Simulation summary

Q: What does RPBE//rev-vdW-DF2 give for the reaction BBr3* → BBr2* + Br* on Mo(110) (remark: the saddle is mainly another motion than the bond's breaking; a reactant or product has no intact minimum)?
A: The activation energy (E_a) relative to the adsorbed reactant state is 0.12 eV and the energy of the activated complex relative to the reactant in the gas phase is 0.16 eV.

Q: What does RPBE//rev-vdW-DF2 give for the loss of one O atom from adsorbed CCHCHCCHC(C)O to the Rh(211) surface, leaving CCHCHCCHCC* and O*?
A: The activation energy (E_a) relative to the adsorbed reactant state is 1.08 eV.

Task: estimate the rev-vdW-DF2 result for the reaction cyclo[CH(O)CH2CH2CHCHCH2CH2CH]* → cod* + O* on Ru(0001) (cod: 1,5-cyclooctadiene) (remark: this method missed its lab check).
Answer: activation energy (E_a) relative to the adsorbed reactant state 0.70 eV

Q: What does r²SCAN+rVV10//rev-vdW-DF2 give for the elementary step CCHCHC* + * → CHCHC* + C* on Ir(211) (remark: the same calculation in rev-vdW-DF2 missed its lab check; a much lower path may exist)?
A: The activation energy (E_a) relative to the adsorbed reactant state is 1.11 eV.

Task: estimate the r²SCAN+rVV10//rev-vdW-DF2 result for the bond-breaking step that turns adsorbed CH₂NH₂ into adsorbed CHNH₂ plus hydrogen adatom on N/Ti-terminated TiN(100) (remark: the same calculation in rev-vdW-DF2 missed its lab check).
Answer: activation energy (E_a) relative to the adsorbed reactant state 1.77 eV

Task: estimate the r²SCAN+rVV10//rev-vdW-DF2 result for the reaction Al(CH3CH(CH2)CH3)2* → Al(CH3CH(CH2)CH3)* + CH3CH(CH2)CH3* on Al-terminated Al3Ta(110) (remark: the same calculation in rev-vdW-DF2 missed its lab check; only an estimate, as no saddle converged; the top lies below the separated reactants or products).
Answer: activation energy (E_a) relative to the adsorbed reactant state 0.22 eV

Task: estimate the rev-vdW-DF2 result for the reaction cyclo[C(CCH2)CHCHCHCH]* → cyclo[C(C)CHCHCHCH]* + CH2* on Ni-terminated δ-Ni2Si(100) (axes b < a < c) (remark: this method missed its lab check).
Answer: activation energy (E_a) relative to the adsorbed reactant state 1.28 eV and energy of the activated complex relative to the reactant in the gas phase -1.71 eV

Q: What does RPBE//rev-vdW-DF2 give for the reaction cyclo[CH(SiI3)CHCHCHCH]* → cyclo[CH(SiI2)CHCHCHCH]* + I* on Si-terminated tetragonal MoSi2(112) (remark: the barrier may be too low, as DFT didn't follow the whole path)?
A: The activation energy (E_a) relative to the adsorbed reactant state is 0.53 eV and the energy of the activated complex relative to the reactant in the gas phase is -0.03 eV.

Q: What does optB88-vdW//rev-vdW-DF2 give for surface decomposition of MoF₃* to MoF₂* + F* on the Si termination of Mo₅Si₃(110) (remark: the same calculation in rev-vdW-DF2 missed its lab check)?
A: The activation energy (E_a) relative to the adsorbed reactant state is 0.19 eV.

Q: What does optB88-vdW//rev-vdW-DF2 give for the loss of one H atom from adsorbed CH₄ to the Co(0001) surface, leaving CH₃* and H* (remark: the same calculation in rev-vdW-DF2 missed its lab check)?
A: The activation energy (E_a) relative to the adsorbed reactant state is 0.98 eV and the energy of the activated complex relative to the reactant in the gas phase is 0.81 eV.

Task: estimate the RPBE//rev-vdW-DF2 result for the bond-breaking step that turns adsorbed CH₂NCCH into adsorbed CH₂NCC plus hydrogen adatom on Ni/Si-terminated NiSi(111) (remark: the surface itself rearranges; the barrier may be too low, as DFT didn't follow the whole path).
Answer: activation energy (E_a) relative to the adsorbed reactant state 1.72 eV and energy of the activated complex relative to the reactant in the gas phase -0.84 eV

Task: estimate the r²SCAN+rVV10//rev-vdW-DF2 result for surface decomposition of NiCl₂* to NiCl* + Cl* on the Si termination of NiSi₂(111) (remark: the same calculation in rev-vdW-DF2 missed its lab check; it probably has a faster way to split; the top lies below the separated reactants or products).
Answer: activation energy (E_a) relative to the adsorbed reactant state -0.07 eV and energy of the activated complex relative to the reactant in the gas phase -2.84 eV

Q: What does RPBE//rev-vdW-DF2 give for the reaction MoCp(NH)* → MoCpN* + H* on Mo/N-terminated β-Mo2N(001)?
A: The activation energy (E_a) relative to the adsorbed reactant state is 1.26 eV.

Task: estimate the rev-vdW-DF2 result for the reaction CH2CNH* → CH2CN* + H* on Si-terminated IrSi(011) (axes b < a < c) (remark: this method missed its lab check).
Answer: activation energy (E_a) relative to the adsorbed reactant state 1.52 eV and energy of the activated complex relative to the reactant in the gas phase -1.00 eV

Task: estimate the r²SCAN+rVV10//rev-vdW-DF2 result for the reaction Al(CH3CH(CH2)CH3)(MeCp)* → Al(MeCp)* + CH3CH(CH2)CH3* on Al/Sc-terminated Al3Sc(111) (remark: the same calculation in rev-vdW-DF2 missed its lab check).
Answer: activation energy (E_a) relative to the adsorbed reactant state 0.67 eV

Q: What does r²SCAN+rVV10//rev-vdW-DF2 give for the reaction cyclo[CCCCHCH]* → CCHCHCC* on Sc/Si-terminated ScSi(010) (axes c < a < b) (remark: the same calculation in rev-vdW-DF2 missed its lab check)?
A: The activation energy (E_a) relative to the adsorbed reactant state is 1.15 eV.